r2SCAN meta-GGA run on Zr4PdZn3 [P4/mmm] finished: log moment slope with log volume = 3.44, hydrostatic bulk modulus = 121 GPa
r2SCAN meta-GGA run on tetragonal Ca2Au5Si [I4mm, No. 107] finished: unscreened plasma energy of free electrons = 3.87 eV, least unscreened plasma energy over polarisations = 2.83 eV, plasmonic quality −ε1/ε2 at 633 nm = 0.61, sunlight absorbed by an opaque piece = 32 %, daylight through a 10 nm film = 30 %, width of hyperbolic range = 0.00 eV
r2SCAN meta-GGA run on tetragonal CoZn8 [I4/mmm, No. 139] finished: volume = 13.4 Å³ per atom
r2SCAN with spin–orbit coupling run on RbKHfO3 [C2/c] finished: valence spin splitting = 0.00 meV, valence spin splitting coefficient α = 0.00 eV Å, conduction spin splitting = 0.00 meV, conduction spin splitting coefficient α = 0.00 eV Å
HSE06 hybrid DFT run on monoclinic Sc2TiS4 [C2/m, No. 12] finished: calculated band gap = 1.04 eV
r2SCAN meta-GGA run on rhombohedral ScAu3Al7 [R-3c, No. 167] finished: interband ε2 (3 eV) = 21, interband ε2 (5 eV) = 6.8
r2SCAN meta-GGA run on cubic CuVO3 [Im-3, No. 204] finished: plasma frequency = 2.09 eV, rms Fermi velocity = 2.43 ×10⁵ m/s, resistivity times mean free path = 29.7 ×10⁻¹⁶ Ω m², spin polarisation of current = 100 %
r2SCAN meta-GGA run on monoclinic Ca2Ir2Ga3Sn [Cm, No. 8], Ir-193 Mossbauer data finished: mean isomer shift against Ir metal = 0.56 mm/s
r2SCAN meta-GGA run on orthorhombic La5Pt2Si2 [Cmce, No. 64] (remark: elastically unstable) finished: elastic constant (C11) = 89.5 GPa, elastic constant (C12) = 48.2 GPa, elastic constant (C13) = 49.5 GPa, elastic constant (C22) = 116 GPa, elastic constant (C23) = 45.7 GPa, elastic constant (C33) = 104 GPa
r2SCAN meta-GGA run on Y2Si2O7 [P21/m] finished: bulk modulus = 116 GPa; vs experiment: Y2Si2O7 (γ, P21/c): bulk modulus = 112 GPa (ceramic)
r2SCAN meta-GGA run on monoclinic Cs2RbSn2F7 [C2/m, No. 12] finished: electron density of states mass = 0.93 m_e, effective density of conduction states at 300 K = 2.3e+19 per cm³, distance to the next conduction band = 0.26 eV, hole mass = 2.1 m_e, hole density of states mass = 1.9 m_e, effective density of valence states at 300 K = 6.6e+19 per cm³
r2SCAN meta-GGA run on tetragonal WRuZn [P4/nmm, No. 129] finished: plasma frequency = 3.21 eV, rms Fermi velocity = 4.63 ×10⁵ m/s, resistivity times mean free path = 23.4 ×10⁻¹⁶ Ω m², lowest plasma frequency = 1.52 eV, highest plasma frequency = 3.79 eV, resistivity times mean free path along best axis = 16.6 ×10⁻¹⁶ Ω m²
r2SCAN meta-GGA run on tetragonal Y2Au3Zn4Ga [P-4m2, No. 115] finished: volume = 18.9 Å³ per atom
r2SCAN meta-GGA run on tetragonal YRu2Al2B [P4/mmm, No. 123], Ru-99 Mossbauer data finished: isomer shift against Ru metal (Ru) = -0.26 mm/s, quadrupole coupling (Ru) = 0.44 mm/s, field gradient Vzz (Ru) = 5.63 ×10²¹ V/m², field gradient's asymmetry (Ru) = 0.97
r2SCAN+rVV10 run on Ca2IrB [R3m] finished: mean interband ε2 from 800 to 2500 nm = 17
r2SCAN meta-GGA run on orthorhombic LaNi2SnN [Cmcm, No. 63], Sn-119 Mossbauer data finished: isomer shift against CaSnO3 or SnO2 (Sn) = 1.75 mm/s, quadrupole splitting (Sn) = 0.39 mm/s, field gradient Vzz (Sn) = -4.14 ×10²¹ V/m², field gradient's asymmetry (Sn) = 0.92
r2SCAN+rVV10 run on rhombohedral Y3Te2 [R-3m, No. 166] finished: nearest neighbours (Y–Te) = 3.04 Å
r2SCAN meta-GGA run on rhombohedral Cu4Sn7S16 [R3m, No. 160] finished: volume = 21.2 Å³ per atom
r2SCAN+rVV10 run on CsAgInBr6 [C2] finished: energy above hull = 82 meV/atom, cohesive energy = 2.70 eV/atom, density = 4.10 g/cm³
r2SCAN meta-GGA run on tetragonal PdPt2Zn [P4/mmm, No. 123] finished: electrons per atom (filled shells, Pd 4d) = 9.3, band centre from the Fermi level (filled shells, Pd 4d) = -2.52 eV, electrons per atom (filled shells, Pt 5d) = 9.2, band centre from the Fermi level (filled shells, Pt 5d) = -2.99 eV, electrons per atom (filled shells, Zn 3d) = 10, band centre from the Fermi level (filled shells, Zn 3d) = -7.17 eV
r2SCAN meta-GGA run on tetragonal Mg3TiPd4 [P4/mmm, No. 123] finished: interband ε2 (3 eV) = 7.9, interband ε2 (5 eV) = 6.9
r2SCAN meta-GGA run on tetragonal Ti2TaAuC [P4/mmm, No. 123] finished: reflectance (450 nm) = 55 %, reflectance (550 nm) = 53 %, reflectance (633 nm) = 51 %, reflectance (650 nm) = 49 %
r2SCAN meta-GGA run on orthorhombic Mg3Zr2In3 [Pmmm, No. 47] finished: permittivity at 633 nm (ε1) = 4.6, permittivity at 633 nm (ε2) = 20
r2SCAN meta-GGA run on rhombohedral AgHg6F12 [R-3, No. 148] finished: interband ε2 (3 eV) = 0.31, interband ε2 (5 eV) = 1.3